First-principles data

C40 CrSi₂, under an applied pressure of 3 GPa by r2SCAN => volumetric strain -1.319 %
La2FeScO6 [P4/mmm], at 5 GPa by PBEsol => volumetric strain -2.530 %
GaAlNP [R3m], at 10 GPa by PBE => volumetric strain -8.052 %
HfN₂Ta [P6̄m2, hexagonal], under an applied pressure of 4 GPa by PBEsol => volumetric strain -1.206 %
BaCuTiO4 [I4mm], at 4 GPa by PBEsol => volumetric strain -2.529 %
Cu₃O₂Se [P6̄m2, hexagonal], under an applied pressure of 7.5 GPa by PBEsol => volumetric strain -5.729 %
Sc5In2N7 [I4/mmm], at 9 GPa by PBEsol => volumetric strain -4.003 %
HgSSeZn [P3m1, trigonal], under an applied pressure of 0.5 GPa by r2SCAN => volumetric strain -0.809 %
Fe₂Ni [I4/mmm, tetragonal], under an applied pressure of 1.5 GPa by PBE => volumetric strain -0.905 %
Al₂CaO₆Zr [R32, rhombohedral], under an applied pressure of 1.5 GPa by PBEsol => volumetric strain -0.763 %
ordered W₀.₅Mo₀.₅O₃ [P4/mmm, tetragonal], under an applied pressure of 15 GPa by PBEsol => volumetric strain -5.550 %
AlO₃Sc [R32, rhombohedral], under an applied pressure of 2 GPa by PBEsol => volumetric strain -0.930 %
Sr3Ti2ZrO9 [P4/mmm], at 2 GPa by PBE => volumetric strain -1.197 %
Ga2AsBi [P-4m2], at 0.5 GPa by r2SCAN => volumetric strain -0.922 %
S₂Se₄Sn₃ [R3, rhombohedral], under an applied pressure of 1.5 GPa by PBE+D3(BJ) => volumetric strain -4.232 %
AlBN₂ [P3m1, trigonal], under an applied pressure of 10 GPa by PBE => volumetric strain -3.735 %